## GeVO4 (space group I41md)
r²SCAN+U and HSE06 results
remark: signs depend on the cell's orientation
piezoelectric stress coefficient (e15): 0.43 C/m²
piezoelectric stress coefficient (e31): 0.19 C/m²
piezoelectric stress coefficient (e33): -1.50 C/m²

## SrSi7N10 (space group Pc)
DFT (r2SCAN) results
mean phonon frequency (Sr): 81 cm-1
mean phonon frequency (Si): 543 cm-1
mean phonon frequency (N): 658 cm-1

## Li4Be3(PO4)3Cl (space group P-43n)
DFT (r2SCAN) results
largest Pockels coefficient: 0.38 pm/V
largest n3r: 1.43 pm/V
largest n3r over the permittivity along the field: 0.29 pm/V
refractive index: 1.553

## hexagonal perovskite Ba5Nb4O15, n-type carriers
r²SCAN + SOC results
Seebeck coefficient at 600 K (doping 1e+18 per cm³): -721 μV/K
Seebeck coefficient at 600 K (doping 1e+19 per cm³): -524 μV/K
Seebeck coefficient at 600 K (doping 1e+20 per cm³): -332 μV/K
Seebeck coefficient at 600 K (doping 1e+21 per cm³): -166 μV/K

## ScInS2 (space group R3m)
r²SCAN + SOC results
remark: The undoped crystal's own electrons and holes change the coefficient by 10 μV/K or more up to 10¹⁸ per cm³ at 600 K and up to 10¹⁹ at 900 K, and the second set's often at heavier doping and lower temperature too. Those values hang on the gap, and on giving electrons and holes the same relaxation time. r2SCAN usually makes a gap too narrow. HSE06 gives these bands a gap of 0.88 eV
undoped Seebeck coefficient with scattering by density of states (300 K): 644 μV/K
undoped Seebeck coefficient with scattering by density of states (600 K): 373 μV/K
undoped Seebeck coefficient with scattering by density of states (900 K): 279 μV/K

## ScSiTe3 (space group P-31m), n-type carriers
HSE06 + SOC results
Seebeck coefficient at 900 K (doping 1e+18 per cm³): -537 μV/K
Seebeck coefficient at 900 K (doping 1e+19 per cm³): -478 μV/K
Seebeck coefficient at 900 K (doping 1e+20 per cm³): -284 μV/K
Seebeck coefficient at 900 K (doping 1e+21 per cm³): -105 μV/K

## FeVF6 (space group R-3), at 300 K
r²SCAN+U results
lattice thermal conductivity (a): 6.8 W/(m K)
lattice thermal conductivity (b): 6.8 W/(m K)
lattice thermal conductivity (c): 10 W/(m K)

## ScGe (space group Cmcm), at 600 K
DFT (r2SCAN) results
cubic forces at classical thermal displacements percent of harmonic: 20
four phonon percent of heat carrying phonons scattering: 16
tunnelling percent of conductivity: 2

## CaGa2S4 (space group Fddd), at 300 K
DFT (r2SCAN) results
median free path (heat carriers): 38 nm
median speed (heat carriers): 2.8 km/s
median lifetime (heat carriers): 12 ps

## NaSr4Sb3O12 (space group P21/c)
DFT (r2SCAN) results
static dielectric constant: 18.1
measured: NaSr4Sb3O12 (cubic): static permittivity 8.36 (at 1 MHz)

## Bi2WO6 (space group C2/m), n-type carriers
r²SCAN + SOC results
Seebeck coefficient at 600 K (doping 1e+18 per cm³): -737 μV/K
Seebeck coefficient at 600 K (doping 1e+19 per cm³): -538 μV/K
Seebeck coefficient at 600 K (doping 1e+20 per cm³): -340 μV/K
Seebeck coefficient at 600 K (doping 1e+21 per cm³): -138 μV/K

## Ba2InTaO6 (space group Fm-3m)
DFT (r2SCAN) results
electron Frohlich coupling: 5.05
electron polaron binding: 347 meV
hole Frohlich coupling: 4.09
hole polaron binding: 277 meV
hole polaron mass: 5.8 m_e
mean longitudinal polar phonon: 64 meV